| Crystal | Space group | Functional | Result | lab value |
|---|---|---|---|---|
| SnB4O7 | P-1 | hybrid DFT (HSE06) | computed Eg (direct) 4.37 eV | - |
| Ti2GeO6 | Pbcn | hybrid DFT (HSE06) | computed Eg (direct) 4.21 eV | - |
| La6XeO12 | R-3 | hybrid DFT (HSE06) | computed Eg (direct) 2.44 eV | - |
| LuAl3Te6 | P-31c | hybrid DFT (HSE06) | computed Eg (direct) 2.39 eV; computed band gap with SOC 2.14 eV | - |
| Na2Ta2WS6 | Cmc21 | hybrid DFT (HSE06) | computed Eg (direct) 1.65 eV | - |
| ZnBeS2 | P41212 | hybrid DFT (HSE06) | computed Eg (direct) 4.60 eV; ρ 3.25 g/cm3; decomposition energy ΔEd (compound minus competing phases) 67 meV per atom | - |
| PbAl2Si2O8 | P-3 | hybrid DFT (HSE06) | computed Eg (direct) 5.70 eV | - |
| MgWN2 | R3m | hybrid DFT (HSE06) | computed Eg (direct) 1.83 eV; computed band gap with SOC 0.86 eV | - |
| ZnAl3GeN5 | C2221 | hybrid DFT (HSE06) | computed Eg (direct) 4.37 eV | - |
| AcBO3 | Pnma | hybrid DFT (HSE06) | computed Eg (direct) 6.65 eV | - |
| Ba16HfOsW6O40 | P1 | DFT (r2SCAN) | computed Eg (direct) 0.95 eV; computed band gap with SOC 0.83 eV | - |
| 4H-ZnSe | - | hybrid DFT (HSE06) | computed Eg (direct) 2.50 eV | ZnSe (F-43m): band gap 2.58 eV (298 K, direct) |
| Cs2LiGe3As | R3m | hybrid DFT (HSE06) | computed Eg (direct) 2.24 eV; computed band gap with SOC 1.78 eV; ρ 4.23 g/cm3; decomposition energy ΔEd (compound minus competing phases) 39 meV per atom | - |
| AlP | Pbam | hybrid DFT (HSE06) | computed Eg (direct) 1.99 eV | AlP (zincblende, F-43m): smallest direct gap 3.63 eV (at zone centre, extrapolated to 0 K) |
| Ba3B2N4 | P212121 | hybrid DFT (HSE06) | computed Eg (direct) 3.75 eV | - |
| LaNb3O9 | P-3c1 | DFT (r2SCAN) | computed Eg (direct) 2.33 eV | - |